{"compound": "clean (100) face of germanium with p(2×2)-ordered buckled dimers", "system": "band of the Ge-N stretch of N bonded to two C and Ge (one mode per cell) at the reacting site after the step SiMe3(NMe2) → SiMe3* + NMe2*, computational cell 1.3 nm² in area", "method": "r2SCAN+rVV10", "remark": "the product may have lower forms", "harmonic wavenumber [cm-1]": 553, "harmonic wavenumber with D in place of H [cm-1]": 502}
{"compound": "pristine Ta(110) slab", "system": "band of the bend of CH bonded to two C and Ru (mixed with the C-C stretch of CH bonded to two C and Ru; the highest in wavenumber of 6 such; 2 modes per cell) at the reacting site after the step RuCp2 → Ru(C5H5)* + C5H5*, computational cell 1.2 nm² in area", "method": "rev-vdW-DF2", "remark": "such values missed their lab check in r2SCAN+rVV10; the product may have lower forms", "harmonic wavenumber (intensity-weighted mean) [cm-1]": 1407}